Computed values

| Formula | Case | Functional | Remark | Result |
|---|---|---|---|---|
| AlN(10-10) surface with each top-layer Al capped by one NH2 and each top-layer N by one H | band of the rock of NH2 bonded to Al (mixed with the Al-N stretch of NH2 bonded to Al; the lower in wavenumber of 2 such; 2 modes per cell) at the reacting site before the step N-H* + N-Hf(NH2)3* → (N)2Hf(NH2)2* + NH3 (earlier: HfCl4 binds at N-H and loses Cl as HCl, then NH3 replaces the grafted group's Cl with NH2, releasing HCl (three times)), 0.9 nm² cell | rev-vdW-DF2 | not checked against measurements | I_IR per cell (E ⊥ surface) 16 km/mol |
| clean Al(111) surface | C atom (bonded to 3 H and Al; one of 2 alike) of intact adsorbed AlMe2(OiPr), coverage 0.91 per nm² | r²SCAN+rVV10 | - | shortest C-H bond distance 1.09 Å; longest C–H bond length 1.10 Å; bonded C–Al distance 1.97 Å; height relative to the topmost heavy atom of the surface before adsorption 3.5 Å |